First-principles data

Ru₃ZrC in Pm3̄m, #221 was studied in r2SCAN, for the best-conducting or the mean polarisation, where its lowest plasmon excitation energy (polarization-averaged or polarized along the best-conducting direction) equals 12.00 eV.